Simulation summary

| Compound | Space group | System | Functional | Remark | Result |
|---|---|---|---|---|---|
| 4H-SiC | - | $\mathrm{C_{Si}}$–$\mathrm{F_{C}}$, 4H polytype, charge +3, Cs symmetry, atom: the defect's C, with 3 C as neighbours | r2SCAN | - | on-site force constant (stiffest axis, with all other atoms held) 31.4 eV/Å²; on-site force constant (middle axis, with all other atoms held) 30.6 eV/Å²; on-site force constant (softest axis, with all other atoms held) 22.3 eV/Å² |
| beta-Si3N4 | P63/m | Mg on Si's site next to interstitial H, charge -1, C1 symmetry, atom: the defect's H, with 1 N as neighbours | r2SCAN | further local modes may be missing | on-site force constant (stiffest axis, with all other atoms held) 30.1 eV/Å²; on-site force constant (middle axis, with all other atoms held) 6.56 eV/Å²; on-site force constant (softest axis, with all other atoms held) 3.95 eV/Å²; harmonic zero-point energy with H less that with D 92 meV |
| monoclinic HfO$_2$ | - | $\mathrm{V_{Hf}}$–$\mathrm{H_{i}}$, charge -3, C1 symmetry, atom: the defect's H, with 1 O as neighbours | r2SCAN | - | on-site force constant (stiffest axis, with all other atoms held) 38.2 eV/Å²; on-site force constant (middle axis, with all other atoms held) 3.58 eV/Å²; on-site force constant (softest axis, with all other atoms held) 1.76 eV/Å²; harmonic zero-point energy with H less that with D 86 meV |
| β-Ga2O3 | C2/m | Zr on Ga's site next to interstitial O, charge +1, at a 6-fold site of Ga and a 3-fold site of O, C1 symmetry, atom: the defect's O, with 1 O, 1 Ga and 1 Zr as neighbours | r2SCAN | the structure may be metastable in r2SCAN | on-site force constant (stiffest axis, with all other atoms held) 18.9 eV/Å²; on-site force constant (middle axis, with all other atoms held) 12.4 eV/Å²; on-site force constant (softest axis, with all other atoms held) 5.77 eV/Å² |
| Si | - | $\mathrm{Ge_{Si}}$–$\mathrm{N_{Si}}$, charge -1, C3v symmetry, atom: the defect's N, with 3 Si as neighbours | r2SCAN | - | on-site force constant (stiffest axis, with all other atoms held) 19.9 eV/Å²; on-site force constant (middle axis, with all other atoms held) 19.2 eV/Å²; on-site force constant (softest axis, with all other atoms held) 4.52 eV/Å² |
| alpha-Al$_2$O$_3$ | - | $\mathrm{C_{Al}}$–$\mathrm{Si_{Al}}$, charge +2, C3 symmetry, atom: the defect's C, with 3 O as neighbours | r2SCAN | - | on-site force constant (stiffest axis, with all other atoms held) 67.4 eV/Å²; on-site force constant (middle axis, with all other atoms held) 67.4 eV/Å²; on-site force constant (softest axis, with all other atoms held) 23.5 eV/Å² |
| InGaZnO$_4$ | #10 | $\mathrm{H_{i}}$–$\mathrm{O_{i}}$, Ga and Zn ordered in rows, charge -1, C1 but nearly Cs symmetry, atom: the defect's H, with 1 O as neighbours | r2SCAN | the defect has a further local mode, which wasn't calculated | on-site force constant (stiffest axis, with all other atoms held) 50.4 eV/Å²; on-site force constant (middle axis, with all other atoms held) 2.35 eV/Å²; on-site force constant (softest axis, with all other atoms held) 1.58 eV/Å²; harmonic zero-point energy with H less that with D 91 meV |
| monoclinic ZrO$_2$ | - | $\mathrm{V_{O}}$–$\mathrm{H_{i}}$, charge +1, at a 3-fold site of O, C1 symmetry, atom: the defect's H, with 3 Zr and 2 O as neighbours | r2SCAN | the H fills the vacancy | on-site force constant (stiffest axis, with all other atoms held) 6.32 eV/Å²; on-site force constant (middle axis, with all other atoms held) 4.22 eV/Å²; on-site force constant (softest axis, with all other atoms held) 1.95 eV/Å²; harmonic zero-point energy with H less that with D 56 meV |
| alpha-quartz SiO2 | P3221 | C on Si's site next to Hf on Si's site, charge 0, C1 symmetry, atom: the defect's C, with 4 O as neighbours | r2SCAN | the structure may be metastable in r2SCAN | on-site force constant (stiffest axis, with all other atoms held) 43.9 eV/Å²; on-site force constant (middle axis, with all other atoms held) 39.2 eV/Å²; on-site force constant (softest axis, with all other atoms held) 35.8 eV/Å² |
| ordered Hf$_{0.5}$Zr$_{0.5}$O$_2$ | #7 | $\mathrm{V_{Hf}}$–$\mathrm{H_{i}}$, polar orthorhombic phase, Hf and Zr in alternate (001) planes, charge -3, C1 symmetry, atom: the defect's H, with 1 O as neighbours | r2SCAN | - | on-site force constant (stiffest axis, with all other atoms held) 48.1 eV/Å²; on-site force constant (middle axis, with all other atoms held) 2.37 eV/Å²; on-site force constant (softest axis, with all other atoms held) 0.75 eV/Å²; harmonic zero-point energy with H less that with D 85 meV |